{"formula": "OH-terminated amorphous SiO2 (4.1 OH nm⁻²)", "case": "W atom (in a molecule with no bond to the surface; bonded to 6 C) of intact adsorbed W(CO)6, coverage 0.69 per nm²", "xc": "r²SCAN ΔSCF on r²SCAN+rVV10 geometries", "remark": "its lab check passed, but had no case like this; one small patch, and a learned potential made the glass; the surface is metastable, as it has a lower form; its calibration, in a metal, may not carry over; less sure for a transition metal in a compound", "BE(W 4f7/2) relative to E_vac of the surface prior to adsorption (single-line experimental calibration) [eV]": 37.57}
{"formula": "bare W(110)", "case": "surface W atom (bonded to 10 W, and to Mo and Cl of the adsorbate; 0.1 Å below the adsorbate-free surface's top heavy atom) beside the adsorbed product of the step MoO2Cl2 → MoOCl2* + O*, coverage 0.88 per nm²", "xc": "r²SCAN ΔSCF on r²SCAN+rVV10 geometries", "remark": "its lab check passed, but had no case like this; the product may have lower forms", "binding energy of the W 4f7/2 photoemission line (zero at the Fermi level, calibrated using one measured line) [eV]": 31.12, "W 4f7/2 BE shift from the substrate signal [eV]": -0.27, "initial-state part of BE(W 4f7/2) − BE(substrate W 4f7/2) [eV]": -0.23, "screening component of the substrate-referenced tungsten 4f7/2 binding-energy shift [eV]": -0.04}
{"formula": "amorphous HfO2 between W(110) electrodes with 6.2 more O per nm²", "case": "W atom (bonded to 3 O at 2.09 to 2.23 Å and 4 W at 2.74 to 3.27 Å; in the electrode's outer plane) in a stack", "xc": "PBEsol ΔSCF on r²SCAN geometries", "remark": "atoms' shifts narrowly missed their lab check; one small model of the interface; the stack has a lower, rebuilt form", "tungsten 4f7/2 photoelectron binding energy Eb below the Fermi level, calibrated to one experimental reference line [eV]": 31.76, "EB(W 4f) − mean EB(W 4f, electrode interior) [eV]": 0.63, "ΔEB(W 4f, initial state) relative to the electrode interior mean [eV]": 0.79, "W 4f BE shift due to final-state effects, relative to the mean BE inside the electrode [eV]": -0.16}
{"formula": "W(001)/o-Hf0.5Zr0.5O2/W(001) capacitor with an excess of 6.0 O/nm²", "case": "W atom (bonded to 1 O at 1.85 Å and 7 W at 2.62 to 3.23 Å; 3.1 Å from the defect's centre; in the electrode's outer plane that the polarization points away from) at F on O's site (1.9 Å into the orthorhombic Hf0.5Zr0.5O2 from the electrode's outer plane that the polarization points away from) in a stack", "xc": "PBEsol ΔSCF on r²SCAN geometries", "remark": "atoms' shifts narrowly missed their lab check; one small model of the interface; the stack has a lower, rebuilt form", "tungsten 4f7/2 photoelectron binding energy Eb below the Fermi level, calibrated to one experimental reference line [eV]": 31.23, "W 4f XPS chemical shift from the mean line of the electrode interior in the defect-free stack [eV]": 0.18, "W 4f core-level shift in the initial-state approximation, relative to the average for atoms inside the electrode in the absence of the defect [eV]": 0.29, "contribution of final-state effects to the tungsten 4f XPS shift from the mean peak position inside the electrode of the defect-free system [eV]": -0.11}
{"formula": "pristine (001) facet of m-WO3", "case": "surface W atom (bonded to 6 O; 1.7 Å below the surface's top heavy atom; one of 4 alike)", "xc": "r²SCAN ΔSCF on r²SCAN+rVV10 geometries", "remark": "its lab check passed, but had no case like this; its calibration, in a metal, may not carry over; less sure, as electrons probably drifted into a level that the hole pulls down; functionals disagree widely; less sure for a transition metal in a compound", "EB(W 4f7/2) (E_vac = 0, calibrated to one experimental line) [eV]": 41.74}
{"formula": "adsorbate-free Cu (111) facet", "case": "W atom (bonded to 6 C) of intact adsorbed W(CO)6, coverage 1.14 per nm²", "xc": "RPBE ΔSCF on r²SCAN+rVV10 geometries", "remark": "its lab check passed, but had no case like this; its calibration, in a metal, may not carry over; at best metastable, as a reacted form is lower; less sure for a transition metal in a compound", "binding energy of the W 4f7/2 photoemission line (zero at the Fermi level, calibrated using one measured line) [eV]": 31.92}
{"formula": "Ir(111)-(2×2)-O (θ = 1/4, fcc sites)", "case": "W atom (bonded to 5 Cl, and to O of the surface) of intact adsorbed WCl5, coverage 0.98 per nm²", "xc": "RPBE ΔSCF on r²SCAN+rVV10 geometries", "remark": "its lab check passed, but had no case like this; its calibration, in a metal, may not carry over; a bond of the surface opens; less sure for a transition metal in a compound", "binding energy of the W 4f7/2 photoemission line (zero at the Fermi level, calibrated using one measured line) [eV]": 33.09}
{"formula": "clean NiAl(110)", "case": "W atom (bonded to 6 F, and to Ni of the surface) of intact adsorbed WF6, coverage 1.08 per nm²", "xc": "PBEsol ΔSCF on r²SCAN+rVV10 geometries", "remark": "its lab check passed, but had no case like this; partly dissociated, with a bond stretched by over 18%; may be in another magnetic state; its calibration, in a metal, may not carry over; at best metastable, as a reacted form is lower; less sure for a transition metal in a compound", "binding energy of the W 4f7/2 photoemission line (zero at the Fermi level, calibrated using one measured line) [eV]": 33.73}
{"formula": "clean α-Al2O3(0001) slab", "case": "W atom (bonded to 6 C) of intact adsorbed W(CO)6, coverage 0.73 per nm²", "xc": "r²SCAN ΔSCF on r²SCAN+rVV10 geometries", "remark": "its lab check passed, but had no case like this; its calibration, in a metal, may not carry over; less sure, as electrons probably drifted into a level that the hole pulls down; less sure for a transition metal in a compound", "BE(W 4f7/2) relative to E_vac of the surface prior to adsorption (single-line experimental calibration) [eV]": 39.00}
{"formula": "amorphous InGaZnO4 with 6.9 OH per nm²", "case": "W atom (in F4HOW; bonded to 4 F and O, and to 2 O of the surface) of the adsorbed product of the step O-WF5* + H2O → O-WF4(OH)* + HF (earlier: WF6 binds at O-H and loses F as HF), coverage 0.86 per nm²", "xc": "r²SCAN ΔSCF on r²SCAN+rVV10 geometries", "remark": "its lab check passed, but had no case like this; one small patch, and a learned potential made the glass; the surface is metastable, as it has a lower form; its calibration, in a metal, may not carry over; the product may have lower forms; less sure, as electrons probably drifted into a level that the hole pulls down; functionals disagree widely; less sure for a transition metal in a compound", "BE(W 4f7/2) relative to E_vac of the surface prior to adsorption (single-line experimental calibration) [eV]": 41.80}
{"formula": "a-SiO2 between two W(110) contacts (1.8 extra O/nm²)", "case": "mean line of the regular W atoms inside the electrode in a stack", "xc": "PBEsol ΔSCF on r²SCAN geometries", "remark": "one small model of the interface; the stack has a lower, rebuilt form", "tungsten 4f7/2 photoelectron binding energy Eb below the Fermi level, calibrated to one experimental reference line [eV]": 31.15}
{"formula": "a-Al2O3/a-InGa3Zn2O8 stack", "case": "added W atom (bonded to 5 O at 1.81 to 1.97 Å; 2.3 Å into the amorphous InGa3Zn2O8 from the interface) at W on Ga's site with added H (charge +3; spin moment 1 μB; 2.7 Å into the amorphous InGa3Zn2O8 from the interface) in a stack", "xc": "HSE06 ΔSCF", "remark": "atoms' shifts narrowly missed their lab check; one small model of the interface; the mean of any spin-split line; includes a wider rearrangement of the stack; a lower structure may be missing", "W 4f7/2 binding energy relative to the valence band maximum of amorphous InGa3Zn2O8, calibrated to one measured peak [eV]": 32.84}